Crystal & Space group & Case & Functional & Remark & Midgap formation energy [eV] \\
\hline
monoclinic RbTi$_2$Br$_9$ & P2/c, No. 13 & $\mathrm{Tb_{Rb}}$, assuming phase equilibrium with the bulk decomposition products & r2SCAN+rVV10 with HSE06 band edges & further charges may be stable & 1.01 \\
Sc2(SeO3)3 & P63/m & Zr on Sc's site, in the growth that favours it most & r2SCAN with HSE06 band edges & - & 0.74 \\